thermal (plasma-free) ALD of Mo on Mo(110), MoOCl3 + NH3 chemistry, doses: 10 Pa for 2 s then 100 Pa for 10 s, with 5 s purges | a mean-field microkinetic model on optB88-vdW//rev-vdW-DF2 (worse than guessing on published processes) (remark: this model missed its lab check; saturation is unsure, as dense layers rebuild the surface; no growth of Mo, with solid MoN favoured; that may be false, as this functional puts deposition too far uphill; not yet steady; the outcome rests on a by-product's vapour pressure, which is very unsure) | net growth per cycle (GPC) of Mo at 100 °C 0.00 atoms/nm²
thermal ALD of Mo3Si on Si-terminated Mo3Si(110) from MoCl5, then SiH3Cl, doses: 10 Pa for 2 s then 100 Pa for 10 s, with 5 s purges | a mean-field microkinetic model on rev-vdW-DF2 (worse than guessing on published processes) (remark: this model missed its lab check; some by-products' volatility is assumed; by-products leave only because the model's crowding weakens their binding; self-limited growth, off the film's composition; the amount may depend on the film's assumed reach) | net growth per cycle (GPC) of Mo at 300 °C 2.5 atoms/nm² | net growth per cycle (GPC) of Si at 300 °C 5.0 atoms/nm²